B33 NiHf by PBEsol + SOC -> root mean square Fermi speed 0.38 ×10⁶ m/s, coupling weighted logarithmic mean phonon energy 10 meV, coupling weighted root mean square phonon energy 14 meV, lambda times mean square phonon energy 77 meV², phonon energy below which half of lambda lies 12 meV, highest phonon energy 30 meV
Ir3ScB [Pm-3m, #221] by r2SCAN -> root mean square Fermi speed 0.46 ×10⁶ m/s, coupling weighted logarithmic mean phonon energy 13 meV, coupling weighted root mean square phonon energy 19 meV, lambda times mean square phonon energy 140 meV², phonon energy below which half of lambda lies 12 meV, highest phonon energy 96 meV
Au2InGa2 [P63/mmc] by r2SCAN -> root mean square Fermi speed 1.03 ×10⁶ m/s, coupling weighted logarithmic mean phonon energy 8.9 meV, coupling weighted root mean square phonon energy 12 meV, lambda times mean square phonon energy 70 meV², phonon energy below which half of lambda lies 8.0 meV, highest phonon energy 23 meV
Sn2Zn2Ba [P4/nmm, #129] by PBEsol + SOC -> root mean square Fermi speed 0.83 ×10⁶ m/s, coupling weighted logarithmic mean phonon energy 8.3 meV, coupling weighted root mean square phonon energy 11 meV, lambda times mean square phonon energy 56 meV², phonon energy below which half of lambda lies 8.6 meV, highest phonon energy 24 meV
Sn4As3 [R-3m, #166] by PBEsol + SOC -> root mean square Fermi speed 0.94 ×10⁶ m/s, coupling weighted logarithmic mean phonon energy 12 meV, coupling weighted root mean square phonon energy 14 meV, lambda times mean square phonon energy 89 meV², phonon energy below which half of lambda lies 14 meV, highest phonon energy 20 meV
Y4Ag3Al [P4/mmm] by r2SCAN -> root mean square Fermi speed 0.44 ×10⁶ m/s, coupling weighted logarithmic mean phonon energy 9.3 meV, coupling weighted root mean square phonon energy 13 meV, lambda times mean square phonon energy 78 meV², phonon energy below which half of lambda lies 8.6 meV, highest phonon energy 32 meV
CaPb3 [Pm-3m] by PBEsol + SOC -> root mean square Fermi speed 0.70 ×10⁶ m/s, coupling weighted logarithmic mean phonon energy 6.9 meV, coupling weighted root mean square phonon energy 8.4 meV, lambda times mean square phonon energy 29 meV², phonon energy below which half of lambda lies 6.7 meV, highest phonon energy 19 meV
Ga2Ca [P63/mmc, #194] by r2SCAN -> root mean square Fermi speed 0.59 ×10⁶ m/s, states of both spins at Fermi level 0.09 per eV per atom, electron phonon coupling lambda 0.10, transport electron phonon coupling 0.10, phonon energy below which half of the transport coupling lies 17 meV, phonon energy below which half of the resistivity at 77 K lies 14 meV
Hf3C2N [Immm, #71] by r2SCAN -> root mean square Fermi speed 0.95 ×10⁶ m/s, coupling weighted logarithmic mean phonon energy 35 meV, coupling weighted root mean square phonon energy 50 meV, lambda times mean square phonon energy 920 meV², phonon energy below which half of lambda lies 28 meV, highest phonon energy 86 meV
SrHg2In2 [I4/mmm] by PBEsol + SOC -> root mean square Fermi speed 0.87 ×10⁶ m/s, coupling weighted logarithmic mean phonon energy 6.5 meV, coupling weighted root mean square phonon energy 8.8 meV, lambda times mean square phonon energy 38 meV², phonon energy below which half of lambda lies 6.0 meV, highest phonon energy 19 meV
Pd2NdSi [Pnma, #62] by r2SCAN -> root mean square Fermi speed 0.31 ×10⁶ m/s, coupling weighted logarithmic mean phonon energy 11 meV, coupling weighted root mean square phonon energy 17 meV, lambda times mean square phonon energy 130 meV², phonon energy below which half of lambda lies 11 meV, highest phonon energy 40 meV
Zn4AgMg [F-43m, #216] by r2SCAN -> root mean square Fermi speed 0.97 ×10⁶ m/s, coupling weighted logarithmic mean phonon energy 13 meV, coupling weighted root mean square phonon energy 17 meV, lambda times mean square phonon energy 110 meV², phonon energy below which half of lambda lies 12 meV, highest phonon energy 37 meV